First-principles data

monoclinic GaK3S3 (P2_1/c, no. 14) by r²SCAN+rVV10 -> C11 41.7 GPa, C12 11.6 GPa, C13 21.5 GPa, C22 31.5 GPa, C23 14.8 GPa, C33 47.8 GPa
NaPTeO5 (P-1) by r²SCAN -> C24 11.1 GPa, C25 6.0 GPa, C26 -43.5 GPa, C34 15.0 GPa, C35 23.3 GPa, C36 11.3 GPa
orthorhombic AlLuRh (Pnma, no. 62) by r²SCAN -> C44 67.2 GPa, C55 43.0 GPa, C66 39.9 GPa
Ba4Bi3FeO12 (Im-3m) by r²SCAN+U -> C11 232 GPa, C12 78.1 GPa, C44 70.4 GPa
monoclinic Pd6Si5 (P2_1/m, no. 11) by r²SCAN -> C11 256 GPa, C12 142 GPa, C13 105 GPa, C22 159 GPa, C23 137 GPa, C33 304 GPa
monoclinic BiC4Ti8 (C2/m, no. 12) by r²SCAN -> C46 10.3 GPa
Ba5Sb2OS (P4/mmm) by r²SCAN+rVV10 -> C11 75.0 GPa, C12 20.1 GPa, C13 21.5 GPa, C33 76.6 GPa, C44 19.2 GPa, C66 23.3 GPa
tetragonal Cr2Pt9Ti (P4/mmm, no. 123) by r²SCAN -> C11 349 GPa, C12 193 GPa, C13 189 GPa, C33 348 GPa, C44 112 GPa, C66 119 GPa
haradaite (O7Si2SrV) by r²SCAN+U -> C11 252 GPa, C12 41.2 GPa, C13 77.3 GPa, C22 135 GPa, C23 36.0 GPa, C33 285 GPa
rhombohedral Ba6Sr (R-3m, no. 166) by r²SCAN -> C11 20.1 GPa, C12 4.1 GPa, C13 2.7 GPa, C33 21.1 GPa, C44 5.8 GPa, C14 3.4 GPa
W4Mo4Cr (Fmmm) by r²SCAN -> C44 124 GPa, C55 166 GPa, C66 123 GPa
orthorhombic In9La3Pd2 (Immm, no. 71) by r²SCAN -> C44 41.9 GPa, C55 47.6 GPa, C66 26.4 GPa
Hf6CoBi2 (P-62m) by r²SCAN -> C11 205 GPa, C12 95.4 GPa, C13 77.4 GPa, C33 188 GPa, C44 83.8 GPa
monoclinic As4FeV3 (Pm, no. 6) by r²SCAN -> C11 163 GPa, C12 79.7 GPa, C13 79.3 GPa, C22 130 GPa, C23 54.0 GPa, C33 176 GPa
tetragonal SiTe4Zn2 (I-42m, no. 121) by r²SCAN+rVV10 -> C11 56.1 GPa, C12 17.8 GPa, C13 31.4 GPa, C33 52.0 GPa, C44 32.2 GPa, C66 21.9 GPa
Sc6GeSb2Se3 (C2/m) by r²SCAN -> C46 -9.2 GPa